## amorphous In-Ga oxide (In:Ga = 1:1), In atom (bonded to 5 O at 2.04 to 2.32 Å), defect-free, quenched sample 2
r²SCAN with semicore states results
remark: such values missed their lab check, which had only other elements; a learned potential made the glass; the sign means little, as η is near 1
nuclear quadrupole interaction constant C_Q(¹¹⁵In): -275 MHz

## amorphous In-Ga-Zn-O (In:Ga:Zn = 4:2:3), In atom (bonded to 5 O; to 6 O without the defect; 2.47 Å from the defect) at an O vacancy holding one H (charge +1; as H on metal; the missing O was bonded to 1 In, 1 Ga and 2 Zn; nearest metals Ga at 1.7 Å, Zn at 2.1 Å, In at 2.5 Å, Zn at 2.8 Å and Zn at 3.5 Å)
LAK on r²SCAN geometries results
remark: such values missed their lab check, which had only other elements; a learned potential made the glass; the sign means little, as η is near 1
nuclear quadrupole interaction constant C_Q(¹¹⁵In): -276 MHz